DFT results

Compound	Symmetry	Case	Functional	Remark	Result
YAgSnTe3	P21/m, No. 11	V_Ag^× center, 24 atoms per supercell, pure elements as reference	BLYP	doubtful: it includes the strain energy of another functional's geometry	ΔEf 0.33 eV
Si8CGe7	Cm, No. 8	Ge_Si^× center (site 2 of 6), 32-atom simulation cell	HSE06	-	computed HOMO-LUMO gap 0.190 eV; computed widest band gap in the vicinity of the Fermi level 0.207 eV
PtGaSi	F-43m, No. 216	Cu_Si center, 1-in-8 replacement	r2SCAN	-	density of states N(E) averaged over approximately EF ± 0.4 eV 0.366 states/eV per atom
Li2MgZrSe4	P2/m	-	TM	-	average volume per atom 20.0 Å³ per atom
Ba2CuWO6	I4/mmm, No. 139	-	r2SCAN	-	largest atomic spin magnetic moment 0.711 μ_B
CaRh3GaGe	P-6m2, No. 187	Ga_Ge^× center, 36 atoms per supercell, pure elements as reference	HSE06	doubtful: it includes the strain energy of another functional's geometry	ΔEf 0.27 eV
IrNi2	I4/mmm	-	MACE-MPA-0 (machine-learned potential)	-	bulk modulus 251 GPa
MgCu2SiTe4	Pmn21, No. 31	-	PBEsol	-	direction-averaged hole mass mh (harmonic mean) 0.285 m_e
ordered Cd0.5Hg0.5Se0.5Te0.5	P3m1, No. 156	Cl_Se center (site 1 of 3), 1-in-9 replacement	PBE0-1/3	-	computed HOMO-LUMO gap 0.000 eV
ordered BaHf0.5Zr0.25Ti0.25S3	I4mm, No. 107	-	SevenNet-l3i5 (machine-learned potential)	doubtful: the cell and its end members may not have kept one structure	formation energy referenced to the P4mm phases of Ba2HfTiS6 and Ba2HfZrS6 3.184 meV/atom
BiNbO4	I41/a	-	PBEsol	-	lowest zone-centre optic mode frequency (negative when imaginary) 70.95 cm⁻¹
Ca2MgZn4Ge3	P-4m2	neutral Ca vacancy, 30-atom cell, from the pure elements	r2SCAN+D3(BJ)	doubtful: it includes the strain energy of another functional's geometry	ΔEf 3.11 eV
Mn2TiS4	C2/m	(010) surface, 6.6 Å film	PBEsol	-	net magnetic moment μ 1.04 μB/atom
Mg4Pd5Cu	P4/mmm, No. 123	Pt_Pd center (next to 4 Cu, 4 Mg and 6 Pd), 1-in-20 replacement	PET-OMAD-S (machine-learned potential)	-	ΔE_sub -0.10 eV
3R-MoS2	R3m	Bi substituting for Mo, 1 in 12	LDA	doubtful	total magnetic moment per cell 0.417 μ_B; largest atomic spin magnetic moment 0.099 μ_B
MgRh4Ge6	I-42m	neutral Ge vacancy (site 2 of 2), 33-atom cell	PBEsol	-	density of states N(E) averaged over approximately EF ± 0.4 eV 0.288 states/eV per atom